Simulation summary

compound	symmetry	system	theory	remark	result	experiment
calcite-type AlBO3	R-3c	-	HSE06@PBE	-	calculated minimum direct band gap 8.015 eV	-
Sc3TaO7	C2221	-0.8% biaxial strain in the (010) plane	DFT-PBE	-	directionally averaged hole effective mass (harmonic mean) 1.874 m_0	-
HgCd5Se2Te4	P3m1	-	DFT-PBE	doubtful: it includes the strain energy of another functional's geometry	formation energy from the elements -0.4 eV per atom	-
Mg5Zn3O8	R3m	biaxial ε∥ = -0.5%, (0001) plane	SevenNet-0 (machine-learned potential)	-	cell volume per atom 10 Å³/atom	-
MgCdSSe	P3m1	biaxial ε∥ = -2.4%, (10-10) plane	AM05	-	E_strained − E_unstrained 6.483 meV/atom; average in-plane stress (tensile positive) -1.626 GPa	-
Na2CuCrF7	Imma	-	DFT-r2SCAN	-	largest atomic spin magnetic moment 2.870 Bohr magnetons	-
Ge2SeTe	-	nanosheet	rev-vdW-DF2	-	directionally averaged hole effective mass (harmonic mean) 0.127 m_0	-
HfW2Si6	C2/m	-	DFT (LDA)	-	N(E) within ~0.2 eV of EF 0.223 states/eV per atom	-
GeSi13	R3m	+3.6% (0001) biaxial strain, out-of-plane dimension fixed	PET-OMat-S (machine-learned potential)	-	E_strained − E_unstrained 33.63 meV/atom; average in-plane stress (tensile positive) 6.722 GPa	-
VS2	Imma	-	DFT (LDA)	-	calculated band gap 0.0 eV	-
LiIn3O2	R-3m	-	DFT-PBEsol	without LO-TO splitting	highest optical phonon frequency at Γ 832 1/cm	-
Mg3Cd3S5Se	P3m1	constrained to the Mg3Zn3S5Se lattice	DFT-r2SCAN	-	electron effective mass 0.24 m_0	-
Zn3CdS2SeTe	Cm	-	Stillinger-Weber (force field)	-	cell volume per atom 24 Å³/atom	-
NaSb	P4/mmm	-	DFT-PBE	-	Fermi velocity averaged over the Fermi surface 10.55 10⁵ m/s	-
Pb2HgF6	I4/mmm	-	DFT-r2SCAN	-	cell volume per atom 16 Å³/atom	-
tetragonal BaC2	-	-	DFT-r2SCAN	-	formation energy from the elements -0.1 eV per atom	formation enthalpy = -17.7 kcal/mol (298 K)